Calculated properties

Q: What does r²SCAN on HSE06 geometries give for Si on Hf's site in monoclinic HfO2 [P21/c] (charge +1, spin 1/2, about C1 symmetry, nucleus: O with 3 Hf at 2.04 to 2.14 Å, 2.71 Å from the atom with the most spin)?
A: The e²qQ/h for ¹⁷O is 0.39 MHz and the N↑ − N↓ in the atom's Voronoi cell is 0.039 electrons.